DFT results

Zn3Cs2S4 in Ccce, #68 by HSE06 hybrid DFT => ΔEf -1.11 eV atom⁻¹
CuSrF4 in I4/mcm, #140 by DFT (PBE) => ΔEf -2.74 eV atom⁻¹
PtZr7Mg2 in P4/mmm, #123 by r2SCAN meta-GGA => ΔEf -0.19 eV atom⁻¹
Li2B3H11 in P1, #1 by DFT (PBE) => ΔEf -0.24 eV atom⁻¹